DFT results

r²SCAN, from the optical spectrum run on D022 TaPd₃ finished: conduction-electron plasma energy = 4.55 eV
r²SCAN run on Ni₄P₅S₃ [R3] finished: density = 4.82 g/cc, E_compound − E_competing phases = 38 meV atom⁻¹, crystal binding energy relative to isolated atoms = 4.11 eV atom⁻¹, electronic density of states at the Fermi level N(EF) = 0.44 per eV per atom
r²SCAN, of the electrons alone, at long wavelengths run on Pb2SnF6 [Cmcm] finished: linear birefringence = 0.022, refr. index = 1.770
HSE06 run on Ba₂Pb₂Al₂O₇ [P-3m1] finished: heat of formation = -2.45 eV atom⁻¹
a constant relaxation time in r²SCAN with spin-orbit coupling run on Li4ThGe2 [R-3m], temperature: 300, doping: 20 finished: CRTA Seebeck coefficient α at an n-type carrier density of 10²⁰ cm⁻³ and 300 K = -10 μV/K, CRTA Seebeck coefficient α at a p-type carrier density of 10²⁰ cm⁻³ and 300 K = -4 μV/K
r²SCAN run on CuPt-ordered InGaP2 [R3m] finished: atomic volume = 23.0 Å³/atom
HSE06+D3 run on La₂I₃Cl₃ [P-6] finished: total magnetic moment per atom = 0.00 μ_B/atom
r²SCAN+rVV10 run on Mg₃SbBr₃ [Pm-3m] finished: heat of formation = -1.18 eV atom⁻¹